[DFT-HSE06] orthorhombic CaPtAuAl2 in Fmm2: density of states within about 0.4 eV of the Fermi level = 0.409 states/eV per atom, shear modulus (Hill average) = 22.78 GPa, Young's modulus (Hill average) = 63.00 GPa, Poisson's ratio (Hill average) = 0.383, longitudinal speed of sound in a polycrystal = 3.829 km/s, transverse speed of sound in a polycrystal = 1.667 km/s
[rMS-RPBEl] hexagonal Zr5CSb3 in P6_3/mcm: density of states within about 0.4 eV of the Fermi level = 0.536 states/eV per atom